Calculated properties

triclinic Pr$_5$Si$_2$O$_8$(SeO$_3$)$_3$F (space group P$\bar{1}$, triclinic), Pr vacancy defect, site 2i at 0.35 0.47 0.26; HSE (remark: 4f levels left out); charge-state transition level (3−/−) referenced to the VBM: 1.97 eV; charge-state transition level (3−/−) under the CBM: 3.61 eV
rhombohedral Ba$_2$NH (10$\bar{1}$4) surface (space group R$\bar{3}$m, rhombohedral), terminated by Ba over NH; r²SCAN; half the trace of the surface stress tensor (tensile positive): 0.8 N/m